Relaxed structures from a DFT study of Ga on Al's site at the Al core of the 90° Shockley partial in AlSb (F-43m)

They can include metastable forms and reference structures, such as a clean host or a free molecule. Learned potentials proposed many of the starting structures, and made any amorphous part.

The defect in the dipole's cell (Al287GaSb288, charge -2), relaxed in r2SCAN:
576
Lattice="21.3824 -21.4636 0.0156 23.9224 21.4636 -0.0279 0 0 17.4789" pbc="T T T"
Sb 22.257 -18.337 0.031
Al 24.752 -17.433 0.028
Sb 24.641 -14.755 0.017
Sb 17.075 -14.745 0.02
Al 19.602 -13.85 0.021
Al 27.128 -13.815 0.008
Sb 11.961 -11.176 0.024
Sb 19.566 -11.167 0.016
Sb 27.095 -11.151 0.004
Al 22.093 -10.277 0.012
Sb 22.129 -7.597 0.013
Sb 29.627 -7.612 -0.002
Al 9.371 -6.67 0.022
Al 17.094 -6.687 0.007
Al 24.654 -6.696 0.006
Al 32.142 -6.75 0.012
Sb 32.201 -4.078 0.006
Sb 9.277 -3.991 0.026
Sb 17.225 -4.01 0.002
Sb 24.787 -4.017 0.005
Al 4.178 -3.125 0.027
Al 19.791 -3.121 0.009
Sb 20.168 -0.46 0.008
Al 22.699 0.462 0.003
Sb 23.034 3.129 0.004
Sb 38.597 3.083 0.019
Sb 15.64 3.239 0
Al 33.323 3.941 0.037
Al 25.578 4.033 0.003
Al 41.116 4.036 0.006
Al 18.125 4.082 0.005
Sb 33.333 6.649 0.011
Sb 18.201 6.74 0
Sb 25.694 6.712 0.004
Al 20.702 7.624 0
Al 28.235 7.591 0.008
Al 35.879 7.574 0
Sb 20.723 10.292 0.002
Sb 28.269 10.276 0.004
Al 15.725 11.119 0.009
Al 23.23 11.188 -0.001
Al 30.802 11.17 0.008
Sb 15.7 13.771 0.036
Sb 23.187 13.862 -0.001
Sb 30.772 13.858 -0.001
Al 18.187 14.686 -0.014
Al 25.699 14.757 -0.002
Sb 25.587 17.432 -0.003
Al 20.554 18.317 -0.01
Al 34.731 -3.289 0.141
Sb 3.808 -0.456 0.116
Al 8.668 0.432 0.072
Al 1.265 0.456 0.062
Ga 15.022 0.669 0.346
Sb 35.282 -0.677 0.597
Al 12.714 0.661 1.406
Sb 13.327 -3.891 2.023
Sb 37.868 -0.658 1.972
Al 13.263 -6.597 2.122
Sb 31.336 -0.491 2.116
Al 26.513 0.456 2.139
Sb 11.956 3.176 2.054
Al 7.072 4.078 2.149
Al 14.404 4.153 2.148
Al 9.479 7.635 2.122
Sb 18.492 -18.323 2.212
Al 21.003 -17.422 2.214
Sb 20.876 -14.746 2.204
Sb 28.37 -14.724 2.175
Al 15.757 -13.889 2.205
Al 23.388 -13.854 2.199
Sb 15.752 -11.184 2.195
Sb 23.347 -11.178 2.194
Sb 30.83 -11.177 2.168
Al 33.348 -10.353 2.179
Al 18.292 -10.277 2.203
Al 25.856 -10.271 2.192
Al 10.698 -10.235 2.213
Sb 33.334 -7.709 2.184
Sb 18.334 -7.587 2.207
Sb 25.886 -7.599 2.189
Sb 10.71 -7.519 2.203
Al 20.878 -6.698 2.199
Al 28.4 -6.711 2.18
Sb 5.495 -4 2.22
Sb 21.016 -4.017 2.204
Sb 28.506 -4.036 2.178
Al 38.265 -3.298 2.183
Al 31.025 -3.166 2.192
Al 15.971 -3.054 2.163
Al 23.564 -3.108 2.189
Sb 16.54 -0.434 2.244
Sb 23.934 -0.442 2.181
Al 19.035 0.453 2.218
Al 42.803 0.472 2.19
Sb 4.613 3.115 2.196
Sb 19.302 3.126 2.191
Sb 26.851 3.125 2.175
Al 37.187 3.889 2.191
Al 21.813 4.035 2.193
Al 29.44 3.976 2.186
Sb 37.139 6.614 2.182
Sb 21.928 6.712 2.189
Sb 29.516 6.674 2.183
Sb 14.457 6.793 2.182
Al 16.97 7.612 2.189
Al 24.446 7.614 2.189
Al 32.07 7.56 2.211
Sb 16.976 10.266 2.197
Sb 24.483 10.293 2.189
Sb 32.094 10.27 2.192
Al 19.47 11.171 2.19
Al 27.008 11.189 2.189
Sb 19.424 13.837 2.193
Sb 26.979 13.872 2.188
Al 21.918 14.745 2.186
Al 29.505 14.78 2.19
Sb 21.798 17.416 2.183
Al 24.287 18.328 2.179
Sb 23.943 21.001 2.194
Al 35.839 -6.879 2.26
Sb 35.815 -4.242 2.342
Al 8.021 -3.044 2.252
Al 5.113 0.459 2.276
Sb 34.541 3.047 2.267
Sb 7.715 -0.37 2.423
Al 33.821 0.449 2.48
Sb 12.789 -0.405 3.935
Sb 14.508 -7.518 4.344
Al 12.168 -3.003 4.266
Sb 41.492 -0.459 4.308
Al 38.895 0.437 4.311
Sb 15.562 3.117 4.318
Al 10.748 4.114 4.27
Sb 10.727 6.769 4.291
Sb 22.257 -18.336 4.399
Al 24.756 -17.434 4.396
Sb 17.067 -14.761 4.385
Sb 24.632 -14.761 4.385
Al 19.596 -13.863 4.386
Al 27.131 -13.862 4.375
Sb 11.963 -11.185 4.39
Sb 19.566 -11.18 4.381
Sb 27.08 -11.195 4.373
Al 22.092 -10.286 4.378
Al 29.584 -10.316 4.358
Al 14.489 -10.23 4.37
Sb 29.578 -7.662 4.366
Sb 22.132 -7.607 4.375
Al 32.096 -6.859 4.367
Al 17.071 -6.653 4.388
Al 24.652 -6.698 4.371
Al 9.455 -6.547 4.395
Sb 32.11 -4.224 4.363
Sb 39.463 -4.087 4.419
Sb 17.168 -3.963 4.396
Sb 24.786 -4.023 4.368
Sb 9.486 -3.813 4.4
Al 4.143 -3.134 4.393
Al 19.76 -3.102 4.384
Al 27.313 -3.117 4.366
Sb 3.772 -0.463 4.394
Sb 27.655 -0.453 4.363
Al 15.289 0.43 4.415
Al 30.214 0.4 4.361
Al 1.238 0.456 4.392
Al 22.707 0.457 4.39
Sb 23.05 3.127 4.371
Sb 30.686 3.07 4.395
Sb 38.559 3.105 4.367
Sb 8.252 3.254 4.363
Al 18.063 4.015 4.369
Al 25.595 4.028 4.364
Al 41.099 4.019 4.359
Sb 33.328 6.643 4.418
Sb 18.173 6.689 4.375
Sb 25.711 6.712 4.365
Al 13.221 7.641 4.363
Al 20.678 7.596 4.374
Al 28.253 7.602 4.366
Al 35.878 7.562 4.375
Sb 13.211 10.285 4.365
Sb 20.707 10.271 4.377
Sb 28.297 10.296 4.366
Al 15.729 11.112 4.39
Al 23.214 11.176 4.374
Al 30.834 11.214 4.374
Sb 15.706 13.755 4.423
Sb 23.171 13.852 4.375
Sb 30.842 13.923 4.367
Al 18.174 14.71 4.387
Al 25.682 14.748 4.37
Sb 25.558 17.423 4.368
Al 20.533 18.336 4.361
Al 34.561 -3.291 4.498
Sb 20.145 -0.441 4.452
Al 33.301 3.935 4.466
Al 8.834 0.664 4.703
Sb 34.143 -0.677 4.844
Al 11.195 0.656 5.78
Sb 11.923 3.168 6.438
Sb 30.831 -11.189 6.538
Al 13.258 -6.598 6.55
Sb 13.315 -3.889 6.542
Sb 31.491 -0.647 6.468
Al 42.719 0.449 6.538
Al 26.456 0.47 6.547
Al 14.415 4.043 6.516
Sb 14.443 6.71 6.532
Al 9.486 7.618 6.493
Sb 26.969 13.852 6.548
Al 29.493 14.754 6.546
Sb 23.922 21.016 6.545
Sb 18.456 -18.336 6.58
Al 20.976 -17.439 6.58
Sb 20.86 -14.76 6.576
Sb 28.366 -14.722 6.574
Al 23.375 -13.868 6.571
Al 15.798 -13.843 6.571
Sb 15.772 -11.152 6.551
Sb 23.333 -11.19 6.566
Al 18.308 -10.268 6.564
Al 25.842 -10.287 6.555
Al 33.341 -10.332 6.563
Al 10.699 -10.243 6.577
Sb 33.323 -7.69 6.57
Sb 18.347 -7.587 6.557
Sb 25.863 -7.616 6.558
Sb 10.709 -7.528 6.575
Al 35.826 -6.836 6.61
Al 20.888 -6.701 6.559
Al 28.377 -6.739 6.553
Sb 28.461 -4.072 6.556
Sb 5.471 -4.033 6.563
Sb 21.022 -4.026 6.553
Al 30.986 -3.266 6.555
Al 38.19 -3.173 6.59
Al 7.983 -3.067 6.564
Al 23.567 -3.118 6.554
Al 15.928 -3.034 6.606
Sb 23.927 -0.454 6.562
Sb 37.927 -0.495 6.577
Al 4.9 0.447 6.612
Al 18.832 0.454 6.626
Sb 4.607 3.124 6.567
Sb 19.277 3.112 6.558
Sb 26.832 3.134 6.556
Sb 34.746 3.089 6.625
Al 21.802 4.016 6.551
Al 29.407 4.007 6.56
Al 37.279 4.011 6.588
Al 7.076 4.083 6.574
Sb 21.924 6.697 6.554
Sb 29.503 6.696 6.559
Sb 37.197 6.701 6.561
Al 16.947 7.589 6.56
Al 24.446 7.598 6.55
Al 32.057 7.577 6.59
Sb 16.965 10.25 6.578
Sb 24.481 10.278 6.552
Sb 32.09 10.281 6.566
Al 19.46 11.166 6.563
Al 27.006 11.171 6.551
Sb 19.418 13.835 6.574
Al 21.908 14.759 6.556
Sb 21.787 17.436 6.556
Al 24.28 18.341 6.552
Sb 35.778 -4.196 6.655
Sb 7.387 -0.446 6.658
Sb 16.221 -0.363 6.778
Al 35.461 0.487 6.778
Sb 11.159 -0.431 8.294
Al 11.797 -3.03 8.629
Al 30.285 0.4 8.65
Al 10.755 4.105 8.634
Al 27.116 -13.833 8.746
Sb 27.073 -11.175 8.743
Al 14.496 -10.266 8.742
Al 29.584 -10.316 8.724
Sb 29.576 -7.664 8.737
Sb 14.538 -7.57 8.712
Al 17.093 -6.69 8.746
Al 24.645 -6.701 8.747
Sb 17.224 -4.013 8.741
Sb 24.772 -4.024 8.747
Al 19.792 -3.125 8.744
Al 27.298 -3.111 8.738
Sb 34.188 -0.66 8.744
Sb 20.163 -0.464 8.742
Sb 27.687 -0.45 8.708
Al 22.692 0.459 8.729
Sb 8.312 3.12 8.728
Sb 23.034 3.125 8.741
Sb 30.696 3.071 8.722
Sb 15.643 3.264 8.737
Al 25.578 4.03 8.74
Al 41.093 4.027 8.749
Al 18.134 4.086 8.745
Sb 18.207 6.742 8.745
Sb 25.695 6.709 8.741
Sb 10.719 6.757 8.677
Al 13.225 7.608 8.715
Al 20.707 7.625 8.739
Al 28.236 7.59 8.745
Al 35.873 7.562 8.75
Sb 13.215 10.257 8.72
Sb 20.726 10.292 8.743
Sb 28.27 10.275 8.742
Al 23.231 11.191 8.736
Sb 23.186 13.866 8.735
Sb 30.774 13.856 8.74
Al 25.697 14.759 8.733
Sb 25.584 17.435 8.728
Al 20.514 18.336 8.743
Sb 22.247 -18.342 8.764
Al 24.744 -17.442 8.763
Sb 17.069 -14.751 8.762
Sb 24.63 -14.766 8.755
Al 19.595 -13.854 8.763
Sb 11.959 -11.184 8.766
Sb 19.561 -11.17 8.756
Al 22.088 -10.28 8.752
Sb 22.121 -7.601 8.752
Al 32.085 -6.838 8.76
Al 9.373 -6.671 8.762
Sb 32.117 -4.207 8.758
Sb 39.427 -4.058 8.782
Sb 9.28 -3.991 8.764
Al 34.574 -3.261 8.827
Al 4.175 -3.122 8.76
Sb 3.793 -0.455 8.841
Sb 41.56 -0.457 8.758
Al 1.24 0.45 8.776
Al 8.67 0.431 8.805
Sb 38.579 3.078 8.766
Al 33.318 3.886 8.793
Sb 33.335 6.611 8.76
Al 15.716 11.142 8.758
Al 30.805 11.167 8.753
Sb 15.679 13.799 8.791
Al 18.155 14.74 8.751
Al 38.986 0.391 8.869
Al 15.1 0.677 9.066
Al 12.736 0.664 10.145
Sb 13.323 -3.892 10.764
Sb 11.946 3.173 10.8
Sb 18.488 -18.328 10.949
Al 20.995 -17.426 10.95
Sb 20.874 -14.75 10.942
Sb 28.37 -14.726 10.913
Al 15.754 -13.891 10.947
Al 23.385 -13.859 10.938
Sb 15.751 -11.185 10.935
Sb 23.341 -11.183 10.934
Sb 30.833 -11.179 10.905
Al 33.356 -10.357 10.924
Al 18.29 -10.278 10.943
Al 25.849 -10.28 10.933
Sb 33.342 -7.717 10.924
Sb 18.329 -7.587 10.949
Sb 25.872 -7.609 10.931
Sb 10.709 -7.523 10.943
Al 20.873 -6.701 10.939
Al 28.384 -6.726 10.921
Al 13.261 -6.598 10.862
Sb 28.479 -4.054 10.92
Sb 21.004 -4.02 10.947
Al 30.991 -3.176 10.919
Al 15.969 -3.065 10.907
Al 23.549 -3.113 10.931
Sb 31.328 -0.508 10.904
Sb 37.57 -0.474 10.949
Sb 23.874 -0.444 10.933
Al 26.43 0.464 10.883
Al 42.811 0.464 10.913
Sb 4.611 3.114 10.93
Sb 19.301 3.12 10.931
Sb 26.838 3.127 10.92
Al 37.201 3.879 10.949
Al 21.811 4.03 10.93
Al 29.429 3.984 10.917
Al 7.071 4.076 10.886
Al 14.391 4.152 10.893
Sb 37.141 6.606 10.929
Sb 21.93 6.706 10.925
Sb 29.511 6.679 10.925
Sb 14.457 6.794 10.923
Al 9.48 7.635 10.861
Al 16.968 7.618 10.929
Al 24.447 7.613 10.925
Sb 16.973 10.273 10.936
Sb 24.485 10.293 10.924
Sb 32.097 10.256 10.935
Al 19.468 11.178 10.926
Al 27.008 11.191 10.924
Sb 19.422 13.844 10.924
Sb 26.98 13.874 10.922
Al 21.916 14.75 10.92
Al 29.506 14.783 10.926
Sb 21.798 17.419 10.912
Al 24.287 18.328 10.911
Sb 23.951 21 10.919
Al 10.697 -10.239 10.953
Al 35.81 -6.764 10.986
Sb 35.782 -4.105 11.036
Sb 5.496 -3.997 10.953
Al 38.215 -3.055 10.959
Al 8.022 -3.043 10.988
Sb 16.547 -0.446 11.007
Al 19.041 0.445 10.963
Al 5.112 0.458 11
Sb 34.576 2.974 11.008
Al 32.074 7.54 10.952
Sb 7.715 -0.368 11.156
Al 33.949 0.332 11.165
Sb 12.776 -0.406 12.677
Al 39.064 0.415 12.933
Al 12.165 -3.001 13.008
Al 30.089 0.434 13.02
Al 10.743 4.121 13.009
Sb 10.728 6.777 13.034
Sb 22.258 -18.336 13.134
Al 24.757 -17.435 13.133
Sb 17.079 -14.751 13.124
Sb 24.633 -14.763 13.123
Al 19.603 -13.856 13.126
Al 27.132 -13.865 13.114
Sb 11.96 -11.191 13.131
Sb 19.568 -11.176 13.121
Sb 27.079 -11.2 13.112
Al 22.093 -10.285 13.119
Al 29.584 -10.325 13.095
Al 14.486 -10.233 13.11
Sb 29.575 -7.673 13.103
Sb 22.128 -7.608 13.118
Sb 14.505 -7.521 13.084
Al 32.096 -6.886 13.102
Al 17.067 -6.654 13.132
Al 24.647 -6.702 13.114
Al 9.453 -6.546 13.133
Sb 32.092 -4.257 13.081
Sb 39.468 -4.062 13.103
Sb 17.162 -3.964 13.145
Sb 24.771 -4.028 13.112
Sb 9.483 -3.812 13.138
Al 4.148 -3.133 13.127
Al 19.753 -3.104 13.129
Al 27.295 -3.13 13.102
Sb 3.79 -0.461 13.126
Sb 27.574 -0.459 13.093
Sb 41.622 -0.453 13.095
Al 1.262 0.459 13.111
Al 22.681 0.461 13.148
Sb 15.557 3.112 13.057
Sb 23.043 3.128 13.114
Sb 30.674 3.073 13.125
Sb 38.598 3.087 13.113
Sb 8.248 3.257 13.103
Al 18.059 4.01 13.107
Al 25.585 4.035 13.102
Al 41.109 4.031 13.1
Sb 18.173 6.685 13.11
Sb 25.707 6.718 13.106
Al 13.224 7.643 13.107
Al 20.679 7.59 13.108
Al 28.247 7.611 13.102
Al 35.876 7.554 13.113
Sb 13.216 10.289 13.111
Sb 20.711 10.263 13.105
Sb 28.294 10.303 13.105
Al 15.725 11.146 13.117
Al 23.217 11.174 13.108
Al 30.833 11.216 13.108
Sb 15.698 13.799 13.127
Sb 23.177 13.849 13.104
Sb 30.84 13.925 13.104
Al 18.175 14.738 13.108
Al 25.685 14.747 13.105
Sb 25.565 17.422 13.098
Al 20.55 18.338 13.098
Sb 20.126 -0.441 13.211
Al 15.274 0.425 13.171
Al 33.319 3.877 13.19
Sb 33.334 6.603 13.158
Al 34.526 -3.307 13.256
Al 8.829 0.666 13.44
Sb 34.084 -0.684 13.743
Al 11.19 0.658 14.519
Sb 31.433 -0.657 15.037
Sb 38.012 -0.481 15.196
Sb 11.92 3.169 15.175
Al 9.488 7.626 15.235
Sb 18.478 -18.328 15.319
Al 20.992 -17.431 15.321
Sb 20.87 -14.753 15.315
Sb 28.369 -14.717 15.315
Al 23.384 -13.863 15.311
Al 15.8 -13.844 15.306
Sb 15.771 -11.153 15.291
Sb 23.339 -11.186 15.306
Sb 30.837 -11.179 15.28
Al 18.309 -10.268 15.304
Al 25.848 -10.285 15.295
Al 33.347 -10.322 15.308
Al 10.697 -10.241 15.313
Sb 33.341 -7.674 15.312
Sb 18.347 -7.587 15.298
Sb 25.869 -7.616 15.298
Sb 10.707 -7.526 15.314
Al 35.849 -6.834 15.343
Al 20.887 -6.701 15.302
Al 28.385 -6.747 15.291
Al 13.257 -6.599 15.29
Sb 28.463 -4.082 15.29
Sb 5.469 -4.032 15.303
Sb 21.02 -4.026 15.298
Sb 13.312 -3.891 15.283
Al 30.985 -3.28 15.256
Al 38.243 -3.165 15.288
Al 7.981 -3.067 15.304
Al 23.563 -3.116 15.299
Sb 23.918 -0.451 15.313
Al 26.442 0.48 15.291
Al 42.846 0.47 15.267
Sb 4.606 3.126 15.308
Sb 19.273 3.112 15.299
Sb 26.825 3.142 15.294
Al 14.417 4.034 15.261
Al 21.797 4.017 15.294
Al 29.397 4.023 15.28
Al 37.303 4.001 15.306
Al 7.075 4.086 15.315
Sb 14.444 6.703 15.274
Sb 21.922 6.698 15.294
Sb 29.499 6.708 15.294
Sb 37.198 6.693 15.298
Al 16.945 7.59 15.29
Al 24.442 7.601 15.291
Al 32.055 7.579 15.309
Sb 16.965 10.253 15.297
Sb 24.48 10.28 15.292
Sb 32.089 10.283 15.298
Al 19.466 11.154 15.288
Al 27.004 11.173 15.291
Sb 19.432 13.819 15.278
Sb 26.968 13.854 15.288
Al 21.921 14.748 15.29
Al 29.492 14.755 15.284
Sb 21.812 17.421 15.282
Al 24.301 18.335 15.289
Sb 24.009 21.016 15.293
Sb 35.825 -4.188 15.382
Al 15.921 -3.022 15.354
Sb 7.389 -0.445 15.401
Al 4.9 0.449 15.356
Al 18.81 0.456 15.383
Sb 34.763 3.064 15.392
Sb 16.193 -0.349 15.55
Al 35.548 0.474 15.636
Sb 11.158 -0.435 17.032
Al 30.361 0.443 17.333
Al 11.796 -3.035 17.37
Sb 27.761 -0.45 17.401
Al 39.16 0.432 17.389
Sb 30.709 3.106 17.438
Al 10.755 4.105 17.37
Sb 10.719 6.758 17.418
Al 14.499 -10.262 17.48
Al 29.608 -10.278 17.465
Sb 14.54 -7.568 17.452
Sb 39.482 -4.119 17.455
Al 27.32 -3.111 17.471
Sb 41.676 -0.464 17.462
Sb 8.312 3.121 17.47
Al 13.225 7.606 17.453
Sb 13.217 10.256 17.461
